GeV4O8 (space group No. 216), element: Li
functional: derived from the filling of voids (a learned potential's choice of filling)
Li intercalation capacity: 65 mAh/g

zeta-divanadium pentoxide (space group No. 12), element: Li
functional: r2SCAN meta-GGA
Li intercalation capacity: 49 mAh/g